Simulation summary

formula; space group; method; result
monoclinic BaBiAs; No. 11; r2SCAN+rVV10; "C_abs/V of a small sphere in water (400–700 nm) 23 μm²/μm³; C_abs/V of a small sphere in water (700–1350 nm) 2.9 μm²/μm³"
C10H14O3Se; P-1; r2SCAN+rVV10; "electron effective mass along an axis tilted 7 degrees from [101] 8.8 mₑ; electron effective mass along an axis tilted 16 degrees from [10−1] 16 mₑ; electron effective mass at 5° from the normal to the ac plane 50 mₑ"
tetragonal Ca2PdPt3As4; No. 115; DFT (r2SCAN); "n(As 4p) per atom summed over filled states 3.7; barycentre of the filled part of the As 4p band referenced to the Fermi energy -4.23 eV"
monoclinic ordered Hf0.5Ti0.5IrAs; No. 6; DFT (r2SCAN); "n(As 4s) per atom summed over filled states 1.6; occupied As 4s band centre relative to the VBM -11.84 eV; n(As 4p) per atom summed over filled states 3.7; occupied As 4p band centre relative to the VBM -4.08 eV"
orthorhombic Co3Zn5; No. 65; DFT (r2SCAN); "volume magnetization μ_0M 0.53 T; spin polarization at E_F 1 %"
orthorhombic Ca2Pd2ZnAl; No. 72; DFT (r2SCAN); formation enthalpy -0.65 eV per atom
tetragonal Ac2CuO4; No. 139; hybrid DFT (HSE06); magnitude of the largest Cu magnetic moment within atomic spheres 0.65 Bohr magnetons
cubic NiZnSn; No. 216; DFT (r2SCAN); "plasma energy ħω_p 8.03 eV; r.m.s. Fermi speed 10.0 ×10⁵ m/s; λ × ρ_0 7.71 ×10⁻¹⁶ Ω m²"
HPO3; P21/c; r2SCAN+rVV10 shifted to the HSE06 gap; "refractive index at 589 nm for light polarized at 37° to a 1.54; refractive index along the b axis at 589 nm 1.56; refractive index at 589 nm at 51° to the c axis 1.58"
rhombohedral CaTi(SO4)3; No. 161; DFT (r2SCAN); energy offset between the first and second valence bands 0.00 eV
triclinic Li4As2O7; No. 2; DFT (r2SCAN); "stiffness coefficient c11 93.7 GPa; stiffness coefficient c12 31.0 GPa; stiffness coefficient c13 30.2 GPa; stiffness coefficient c22 102 GPa; stiffness coefficient c23 34.8 GPa; stiffness coefficient c33 88.1 GPa"
C8H12N6O7; P21; r2SCAN+rVV10; "convex hull distance ΔE_hull 349 meV atom⁻¹; cohesion energy 4.54 eV per atom; density ρ 1.66 g/cm^3"
rhombohedral ordered Ta0.75Nb0.25Te2; No. 166; r2SCAN+rVV10; mean atomic volume 27.6 A^3/atom
Y4Rh3Zn; Pmmm; DFT (r2SCAN); "average net Bader charge per Y atom 1.58 e; average net Bader charge per Rh atom -1.74 e; average net Bader charge per Zn atom -1.10 e"
rhombohedral C9H6N12S4Zn4; No. 160; r2SCAN+rVV10; "conduction-band effective mass parallel to the ab plane 2.0 mₑ; electron effective mass along the c axis 4.2 mₑ"
orthorhombic Zr3Pt3Zn2Al; No. 38; DFT (r2SCAN); "CIELAB lightness 80; CIELAB a* -1; CIELAB b* 5; CIELAB chroma C* 5"